Calculations on a C atom (bonded to 3 H and N; one of 6 alike) of intact adsorbed Al(NMe2)3 on amorphous SiO2 surface at a coverage of 4.1 OH per nm² (surface coverage 0.69 nm⁻²) with HSE06 ΔSCF on r2SCAN+rVV10 geometries (remark: not checked against measurements; one small patch, and a learned potential made the glass; the surface is metastable, as it has a lower form; at best metastable, as a reacted form is lower) yield a shift in carbon 1s binding energy from that of C bonded to 3 H and N in vapor-phase tris(dimethylamino)aluminum (TDMAA) of -0.04 eV.
With RPBE, we obtain for W at the Mo/TiN coincidence phase boundary, (110) plane of Mo against the N-terminated (111) plane of TiN (Γ = 1/0.98 atoms/nm², 14:13 interface supercell, twisted by 0.8°, TiN lattice strained 0.2% and -2.7%) (remark: the same calculation in r2SCAN missed its lab check; an idealized interface, with no sites tried inside the TiN; the fracture surfaces are metastable) an effect of solute on work of separation, per solute atom, Rice-Wang (positive = cohesion-enhancing, negative = embrittling), TiN-side fracture surface carrying the solute of -0.66 eV.
With DFT (r2SCAN), we obtain for O_i–F_i in Si-I (charge +1, C1 but nearly Cs symmetry, local vibrational mode: the 3rd highest of 3, mainly a stretch of Si-F) a KE(defect F)/KE(mode) of 0.68, a mode KE fraction on one Si (1.61 Å from defect O) of 0.25 and a vibration angle of the defect's F atom from a ⟨111⟩ direction of 17 deg.
With PBEsol on r2SCAN geometries, we obtain for the coherent twin boundary on (111) in ZnS (F-43m) (a rotation twin, with 10×10²⁰ free electrons per cm³) (remark: not checked against measurements) a fault energy per unit area of 10.4 mJ/m².
With DFT (r2SCAN), we obtain for an O atom (bonded to 2 In and 1 Ga; to 3 In and 1 Ga without the defect; 2.65 Å from the defect) at an O vacancy (charge +2; the missing O was bonded to 3 In and 1 Ga; nearest metals Ga at 2.1 Å, In at 2.3 Å, In at 2.4 Å, In at 2.8 Å and Zn at 2.9 Å) in amorphous indium gallium zinc oxide with an atomic ratio of In:Ga:Zn = 3:2:1 (remark: such values missed their lab check; a learned potential made the glass; includes a lasting rearrangement of the glass) a ¹⁷O quadrupolar coupling constant C_Q of 4.96 MHz and an asymmetry parameter of the nuclear quadrupole interaction of 0.70.
Calculations on interstitial N in RhAl (Pm-3m) (another low site, N next to 2 Al and 4 Rh, 1.49 Å from the nearest ideal Al site) with RPBE on rescaled r2SCAN geometries (remark: not checked against measurements) yield a ZPE-uncorrected site energy measured from the r2SCAN-preferred nitrogen site (coordination of 2 Rh and 4 Al) of 0.02 eV.
With r2SCAN-D4//ωB97X-D3(BJ), we obtain for gaseous NiCpH (name: (cyclopentadienyl)hydridonickel) (remark: not checked against measurements) a vertical ionization energy of 8.15 eV, an adiabatic ionization energy (rearranged cation) of 7.35 eV and a vertical detachment energy of the anion of 1.44 eV.
With B2GP-PLYP-D3(BJ)//ωB97X-D3(BJ), we obtain for the gas-phase dissociative ionization e⁻ + RhFCl → RhCl⁺ + F + 2 e⁻ (remark: not checked against measurements) a thermochemical threshold at 0 K of 12.94 eV.
Calculations on the Co(tmeda)Cl2 + Si2H6 → CoH(tmeda)Cl + SiH3SiH2Cl ligand-transfer reaction in the gas phase (tmeda: tetramethylethylenediamine) with transition-state theory with Eckart tunneling on r2SCAN-D4//ωB97X-D3(BJ) (remark: not checked against measurements) yield a log10 k_HPL at 100 °C (k in cm³/molecule/s) of -28.1, a log10 k_HPL at 200 °C (k in cm³/molecule/s) of -25.4, a log10 k_HPL at 300 °C (k in cm³/molecule/s) of -23.6 and a log10 k_HPL at 400 °C (k in cm³/molecule/s) of -22.3.
Calculations on Si solute at the Σ5(310)[001] STGB in fcc Cu (one solute per 0.81 nm² of boundary area) with DFT (r2SCAN) (remark: only its sign was checked against measurements) yield a Rice-Wang change in work of separation per solute atom, solute at its most stable site on either fracture surface (negative if embrittling) of -0.12 eV and a change in ideal work of separation per area, solute in its most stable free-surface site on either side of -0.02 J m⁻².
With rev-vdW-DF2, we obtain for AlH3Cl* dissociation to AlH3* + Cl* on the CoAl(110) surface exposing both Al and Co a TS Al···Cl distance (bond cleavage) of 2.61 Å, a magnitude of the imaginary frequency at the transition state in the rigid-slab approximation of 85 1/cm, a Q_ads^TS (Bader, net) of -0.25 e and a ZPE correction to the forward barrier of -0.02 eV.
With ωB97M-V/SMD//B3LYP-D4 with no outer waters, we obtain for aqueous [In(C4H13N3)(H2O)3]³⁺ (distorted octahedral, singlet, ligand bound by 3 amine N; ligand, in any protonation state: diethylenetriamine) a highest occupied orbital eigenvalue εH of -10.885 eV, a LUMO level (possibly a diffuse orbital) of 0.019 eV, a solvation free energy (continuum model) of -1759.2 kJ mol⁻¹ and an electric dipole moment with respect to the center of mass of 6.90 D.
With RPBE-D3//r2SCAN+rVV10, we obtain for O3 adsorbed on unsupported graphene (molecular adsorption, coverage 0.77 nm⁻²) a ΔE_ads (negative means binding) of -0.34 eV.
With RPBE//rev-vdW-DF2, we obtain for CoI2 (C2/m) (remark: not checked against measurements; open d shells are described poorly without a U) a ΔHf (from solid Co and I₂ gas) of 0.0 eV per atom.
Calculations on a surface Co atom (bonded to H and 7 Si; 0.5 Å below the adsorbate-free surface's top heavy atom; one of 2 alike) beside reacted trisilylamine (split into H7NSi3 (on Co and Si), H (on Co) and H (on Co and Si)) on CoSi2(111) (bare, Si-Co-Si termination) (surface coverage 0.91 nm⁻²) with r2SCAN+rVV10 (remark: other products may be lower) yield a Co-H bond distance of 1.60 Å, a shortest Co-Si bond distance of 2.24 Å and a longest Co-Si bond distance of 2.40 Å.
With PBEsol on HSE06 geometries, we obtain for the model's 26 Ga atoms bonded to four O in the β-Ga2O3 in a stack of β-Ga2O3(-201) capped with amorphous Al2O3 (remark: atoms' shifts narrowly missed their lab check; one small model of the interface; the glass has partly ordered) a mean initial-state Ga 2p binding-energy shift (relative to the mean line inside the β-Ga2O3) of 0.03 eV, a lowest initial-state Ga 2p binding-energy shift (relative to the mean line inside the β-Ga2O3) of -0.24 eV and a highest initial-state Ga 2p binding-energy shift (relative to the mean line inside the β-Ga2O3) of 0.25 eV.
Calculations on gaseous FeI2(CO) (name: carbonyldiiodoiron) with CCSD(T)//ωB97X-D3(BJ) (remark: not checked against measurements; probably a little low, as the bonds to iodine come out too short) yield an EA (vertical) of 2.03 eV and a vertical detachment energy of the anion of 3.24 eV.
Calculations on gaseous VO(OH)3 (name: trihydroxooxovanadium) with B2GP-PLYP-D3(BJ)//ωB97X-D3(BJ) (remark: not checked against measurements; spin-contaminated) yield a vertical ionization energy of 11.62 eV.
With DFT (r2SCAN), we obtain for Ta (#229) (under (110)[1-10] shear, all other stress components relaxed) an interatomic distance of the Ta-Ta neighbours stretched most by the load at 10.5% strain in shear of 3.476 Å, an interatomic distance of the Ta-Ta neighbours stretched most by the load at 11.2% strain in shear of 3.483 Å, an interatomic distance of the Ta-Ta neighbours stretched most by the load at 11.8% strain in shear of 3.488 Å and an interatomic distance of the Ta-Ta neighbours stretched most by the load at 14% strain in shear of 3.517 Å.
Calculations on the removal of one surface atom as GaCl3(g) on OH-terminated β-Ga2O3(010) (5.8 terminal and 5.8 bridging groups per nm²) after exchange of 11.6 OH groups per nm² for chlorine (surface unit cell of 1.37 nm²) with r2SCAN+rVV10 (remark: not checked against measurements; a rebuilt layer, which a real surface needn't reach; an upper bound) yield a ΔE_removal at the most favorable site found, with any ligands drawn from the surface of 1.77 eV.
Calculations on the reaction [C5H7O2]* + TiCl4 → Cl* + [C5H7O2]TiCl3 at a full inhibitor layer of acetylacetone (enol) (bound by Hacac + NH2* → C5H7O2* + NH3; 3.4 per nm²) on amorphous Si3N4, surface groups: 4.3 NH2/nm² + 4.3 NH/nm² (1.16 nm² surface unit cell) with r2SCAN+rVV10 (remark: one patch of a glass that a learned potential made; the slab has a lower form) yield a net Bader charge of the reacting Si atom at the TS of 3.03 e, a net Bader charge of the reacting O atom at the TS of -1.19 e, a net Bader charge of the reacting Ti atom at the TS of 2.12 e and a net Bader charge of the reacting Cl atom at the TS of -0.67 e.
With HSE06 on r2SCAN geometries, we obtain for an O atom (bonded to 2 In and 1 Ga; 2.87 Å from the defect) at an O vacancy (charge 0; the missing O was bonded to 2 In and 1 Zn; nearest metals In at 1.8 Å, Zn at 2.1 Å, In at 2.5 Å, Ga at 3.1 Å and Ga at 3.6 Å) in amorphous InGaZnO4 of low density (5.24 g/cm³) (remark: such values missed their lab check; a learned potential made the glass) a ¹⁷O quadrupolar coupling constant C_Q of 5.96 MHz.
Calculations on an O vacancy with added H near the interface of amorphous Al2O3 on amorphous InGa3Zn2O8 (0.7 Å into the amorphous Al2O3 from interface 1) with HISS (remark: one site in one model; one charge is only metastable; the passivant doesn't stay bonded at the defect; includes a wider rearrangement of the stack; the same calculation in HSE06 missed its lab check) yield a defect level (+3/+1) above EV of a-InGa3Zn2O8 of 3.94 eV.
Calculations on the O atom (of those within 4 Å) whose 1s level changes most at an O vacancy holding one H (charge +1) in amorphous indium gallium zinc oxide with an atomic ratio of In:Ga:Zn = 3:1:1 with HSE06 on r2SCAN geometries (remark: such values missed their lab check; a learned potential made the glass; some sites include a lasting rearrangement of the glass) yield a ¹⁷O C_Q magnitude (mean of 12 sites) of 3.58 MHz, a ¹⁷O NMR quadrupolar coupling magnitude abs(C_Q), lowest of 12 sites of 1.95 MHz, a 12-site maximum of the magnitude of C_Q = eQV_zz/h for O-17 of 5.52 MHz and a 1σ variation over 12 sites in the unsigned ¹⁷O NMR quadrupolar coupling C_Q of 1.28 MHz.